Simulation summary

| Crystal | System | Functional | Remark | Result |
|---|---|---|---|---|
| non-crystalline InGaZnO$_4$ | 14 O atoms (those within 4 Å of the defect) at interstitial H (charge -1; as H on metal; nearest metals Zn at 1.7 Å, In at 2.1 Å, Zn at 2.9 Å, Ga at 3.0 Å and In at 3.2 Å) | DFT (r2SCAN) | not checked against measurements; a learned potential made the glass; usually not the lowest form at this charge; includes a lasting rearrangement of the glass; without the cell's charged background, about 0.2 eV higher per unit of positive charge | mean initial-state O 1s binding-energy shift (relative to the same atoms without the defect) 0.03 eV |
| amorphous phase of In-Ga-Zn-O with 2:1:1 cation stoichiometry | 99 O atoms, melt-quench model no. 3, without defects | DFT (r2SCAN) | not checked against measurements; a learned potential made the glass | mean initial-state O 1s binding-energy shift (of the 11 bonded to 2 In and 1 Ga, relative to the mean of all) 0.03 eV; mean initial-state O 1s binding-energy shift (of the 3 bonded to 2 In and 2 Ga, relative to the mean of all) 0.31 eV; mean initial-state O 1s binding-energy shift (of the 11 bonded to 2 In, 1 Ga and 1 Zn, relative to the mean of all) 0.15 eV; mean initial-state O 1s binding-energy shift (of the 3 bonded to 2 In and 1 Zn, relative to the mean of all) -0.07 eV; mean initial-state O 1s binding-energy shift (of the 3 bonded to 2 In and 2 Zn, relative to the mean of all) 0.29 eV; mean initial-state O 1s binding-energy shift (of the 9 bonded to 3 In, relative to the mean of all) -0.41 eV |
| amorphous phase of In-Ga-Zn-O with 10:1:1 cation stoichiometry | 11 O atoms (those within 4 Å of the defect) at an O vacancy (charge 0; the missing O was bonded to 3 In; nearest metals In at 1.9 Å, In at 2.0 Å, In at 2.3 Å, In at 3.5 Å and In at 3.8 Å) | DFT (r2SCAN) | not checked against measurements; a learned potential made the glass; it may ionize in a larger cell | mean initial-state O 1s binding-energy shift (relative to the same atoms without the defect) 0.08 eV |
| amorphous phase of In-Ga-Zn-O with 1:3:6 cation stoichiometry | 10 non-hydroxyl O atoms (those within 4 Å of the defect) at interstitial H (charge +1; as a hydroxyl; nearest metals Zn at 2.5 Å, In at 2.5 Å, Zn at 2.8 Å, In at 2.8 Å and Zn at 2.8 Å) | DFT (r2SCAN) | not checked against measurements; a learned potential made the glass; without the cell's charged background, about 0.2 eV higher per unit of positive charge | mean initial-state O 1s binding-energy shift (relative to the same atoms without the defect) 0.03 eV |
| amorphous In-Ga oxide (In:Ga = 3:1) | 13 O atoms (those within 4 Å of the defect) at an O vacancy (charge +2; the missing O was bonded to 3 In and 1 Ga; nearest metals Ga at 1.9 Å, In at 2.3 Å, In at 2.5 Å, In at 2.5 Å and In at 3.4 Å) | DFT (r2SCAN) | not checked against measurements; a learned potential made the glass; includes a lasting rearrangement of the glass; without the cell's charged background, about 0.2 eV higher per unit of positive charge | mean initial-state O 1s binding-energy shift (relative to the same atoms without the defect) 0.08 eV |
| amorphous Al$_2$O$_3$ sandwiched between Mo(110) electrodes with 6.2 additional O atoms/nm² | model's 2 O atoms bonded to four Mo and one Al in the amorphous Al2O3 in a stack | PBEsol on r2SCAN geometries | atoms' shifts narrowly missed their lab check; one small model of the interface; the stack has a lower, rebuilt form; the shift's zero is unsure by a few tenths of an eV | mean initial-state O 1s binding-energy shift (relative to the mean line 3 to 5.5 Å from the metal in the amorphous Al2O3) 1.05 eV; lowest initial-state O 1s binding-energy shift (relative to the mean line 3 to 5.5 Å from the metal in the amorphous Al2O3) 0.81 eV; highest initial-state O 1s binding-energy shift (relative to the mean line 3 to 5.5 Å from the metal in the amorphous Al2O3) 1.28 eV |
| amorphous phase of In-Ga-Zn-O with 4:1:1 cation stoichiometry | 102 O atoms, melt-quench model no. 1, without defects | DFT (r2SCAN) | not checked against measurements; a learned potential made the glass | mean initial-state O 1s binding-energy shift (of the 12 bonded to 2 In and 1 Ga, relative to the mean of all) -0.22 eV; mean initial-state O 1s binding-energy shift (of the 4 bonded to 2 In and 2 Ga, relative to the mean of all) 0.40 eV; mean initial-state O 1s binding-energy shift (of the 5 bonded to 2 In, 1 Ga and 1 Zn, relative to the mean of all) 0.00 eV; mean initial-state O 1s binding-energy shift (of the 4 bonded to 2 In and 1 Zn, relative to the mean of all) -0.46 eV; mean initial-state O 1s binding-energy shift (of the 5 bonded to 2 In and 2 Zn, relative to the mean of all) 0.20 eV; mean initial-state O 1s binding-energy shift (of the 19 bonded to 3 In, relative to the mean of all) -0.23 eV |
| amorphous phase of In-Ga-Zn-O with 3:1:2 cation stoichiometry | 12 O atoms (those within 4 Å of the defect) at an O vacancy (charge +2; the missing O was bonded to 2 In and 2 Zn; nearest metals Zn at 2.1 Å, In at 2.4 Å, In at 2.5 Å, Zn at 2.5 Å and In at 3.2 Å) | DFT (r2SCAN) | not checked against measurements; a learned potential made the glass; without the cell's charged background, about 0.2 eV higher per unit of positive charge | mean initial-state O 1s binding-energy shift (relative to the same atoms without the defect) 0.24 eV |
| amorphous phase of In-Ga-Zn-O with 1:3:2 cation stoichiometry | 12 O atoms (those within 4 Å of the defect) at interstitial H (charge -1; as H on metal; nearest metals In at 1.8 Å, Ga at 2.7 Å, Ga at 2.7 Å, Zn at 2.8 Å and Zn at 2.9 Å) | DFT (r2SCAN) | not checked against measurements; a learned potential made the glass; usually not the lowest form at this charge; without the cell's charged background, about 0.2 eV higher per unit of positive charge | mean initial-state O 1s binding-energy shift (relative to the same atoms without the defect) -0.12 eV |
| amorphous Ga-Zn-O with Ga:Zn = 1:1 | 15 O atoms (those within 4 Å of the defect) at an O vacancy holding two H (charge 0; as two H on metals; the missing O was bonded to 2 Ga and 2 Zn; nearest metals Ga at 1.9 Å, Zn at 2.3 Å, Zn at 2.7 Å, Zn at 3.0 Å and Ga at 3.0 Å) | DFT (r2SCAN) | not checked against measurements; a learned potential made the glass | mean initial-state O 1s binding-energy shift (relative to the same atoms without the defect) 0.00 eV |
| amorphous Ga-Zn-O with Ga:Zn = 2:1 | 13 O atoms (those within 4 Å of the defect) at an O vacancy holding one H (charge +1; as H on metal; the missing O was bonded to 2 Ga and 1 Zn; nearest metals Ga at 1.8 Å, Zn at 2.0 Å, Ga at 2.5 Å, Zn at 3.1 Å and Ga at 3.3 Å) | DFT (r2SCAN) | not checked against measurements; a learned potential made the glass; without the cell's charged background, about 0.2 eV higher per unit of positive charge | mean initial-state O 1s binding-energy shift (relative to the same atoms without the defect) 0.06 eV |
| amorphous In-Ga oxide (In:Ga = 1:1) | 11 O atoms (those within 4 Å of the defect) at interstitial H (charge -1; as H on metal; nearest metals Ga at 1.7 Å, In at 2.0 Å, In at 2.7 Å, Ga at 3.0 Å and In at 3.6 Å) | DFT (r2SCAN) | not checked against measurements; a learned potential made the glass; usually not the lowest form at this charge; without the cell's charged background, about 0.2 eV higher per unit of positive charge | mean initial-state O 1s binding-energy shift (relative to the same atoms without the defect) -0.12 eV |
| amorphous In-Zn-O with In:Zn = 1:2 | 10 non-hydroxyl O atoms (those within 4 Å of the defect) at interstitial H (charge -1; as a hydroxyl; nearest metals Zn at 2.5 Å, Zn at 2.5 Å, Zn at 2.6 Å, Zn at 2.6 Å and In at 2.7 Å) | DFT (r2SCAN) | not checked against measurements; a learned potential made the glass; it may ionize in a larger cell; metals trap two of the electrons, and in HSE06 such forms are almost never as stable as charge +1; without the cell's charged background, about 0.2 eV higher per unit of positive charge | mean initial-state O 1s binding-energy shift (relative to the same atoms without the defect) -0.27 eV |
| ZrO$_2$ on Si(001) with an interfacial SiO$_2$ layer | model's 3 O atoms bonded to two Zr and one Si in the amorphous SiO2 on the channel's upper face in a stack | PBEsol on HSE06 geometries | atoms' shifts narrowly missed their lab check; one small model of the interface | mean initial-state O 1s binding-energy shift (relative to the mean line inside the amorphous SiO2 on the channel's upper face) 0.01 eV; lowest initial-state O 1s binding-energy shift (relative to the mean line inside the amorphous SiO2 on the channel's upper face) -0.14 eV; highest initial-state O 1s binding-energy shift (relative to the mean line inside the amorphous SiO2 on the channel's upper face) 0.24 eV |
| non-crystalline Ga$_2$O$_3$ | 12 O atoms (those within 4 Å of the defect) at interstitial H (charge -1; as H on metal; nearest metals Ga at 1.6 Å, Ga at 2.5 Å, Ga at 2.6 Å, Ga at 2.8 Å and Ga at 3.7 Å) | DFT (r2SCAN) | not checked against measurements; a learned potential made the glass; usually not the lowest form at this charge; includes a lasting rearrangement of the glass; without the cell's charged background, about 0.2 eV higher per unit of positive charge | mean initial-state O 1s binding-energy shift (relative to the same atoms without the defect) -0.27 eV |
| amorphous phase of In-Ga-Zn-O with 1:2:1 cation stoichiometry | 11 non-hydroxyl O atoms (those within 4 Å of the defect) at interstitial H (charge +1; as a hydroxyl; nearest metals Zn at 2.4 Å, Zn at 2.5 Å, Zn at 2.7 Å, Ga at 3.1 Å and Ga at 3.1 Å) | DFT (r2SCAN) | not checked against measurements; a learned potential made the glass; without the cell's charged background, about 0.2 eV higher per unit of positive charge | mean initial-state O 1s binding-energy shift (relative to the same atoms without the defect) 0.10 eV |